formula, system, method, remark, "log10 of the rate constant of crossing the barrier in s⁻¹ (from the adsorbed state, 100 °C)", "log10 of the rate constant of crossing the barrier in s⁻¹ (from the adsorbed state, 200 °C)", "log10 of the rate constant of crossing the barrier in s⁻¹ (from the adsorbed state, 300 °C)", "log10 of the rate constant of crossing the barrier in s⁻¹ (from the adsorbed state, 400 °C)"
"hydroxylated α-Al2O3(0001), with 15.3 bridging OH per nm²", "reaction O-H* + Ta(OEt)5 → O-Ta(OEt)4* + EtOH (first ligand exchange), 1.37 nm² surface cell", transition-state theory on HSE06-D3(BJ)//r2SCAN+rVV10, r2SCAN+rVV10 missed its lab check on barriers; crowded by its periodic images; the products lie above the transition state, 6.1, 7.5, 8.4, 9.1